Simulation summary

| compound | space group | system | functional | remark | Seebeck coefficient at 900 K (doping 1e+18 per cm³) [μV/K] | Seebeck coefficient at 900 K (doping 1e+19 per cm³) [μV/K] | Seebeck coefficient at 900 K (doping 1e+20 per cm³) [μV/K] | Seebeck coefficient at 900 K (doping 1e+21 per cm³) [μV/K] |
|---|---|---|---|---|---|---|---|---|
| monoclinic Sr2TaN3 | C2/c | holes | HSE06 + SOC | - | 784 | 585 | 387 | 191 |
| half-Heusler TaFeSb | - | holes | r2SCAN + SOC | The undoped crystal's own electrons and holes change the coefficient by 10 μV/K or more up to 10¹⁸ per cm³ at 900 K, and the second set's often at heavier doping and lower temperature too. Those values hang on the gap, and on giving electrons and holes the same relaxation time. HSE06 gives these bands a gap of 1.57 eV | 461 | 612 | 421 | 232 |